Computed values

CdCu2SSe3Si (space group Cm) was studied in r²SCAN, where its clamped-ion permittivity ε∞ computed with the r2SCAN functional equals 7.97.
Within r²SCAN, Fe2Ge2NSr2 (001) (space group C2/m) is found to have a workfunction of 2.66 eV.